Calculations on the ($\mathrm{C_{P}}$–$\mathrm{V_{P}}$) defect complex in ZB indium phosphide (charge +2, Cs symmetry) with HSE06 at r2SCAN's lattice yield a mean distance from C to 3 In neighbours (for the defect's C, 64-site cell, one k-point) of 2.201 Å.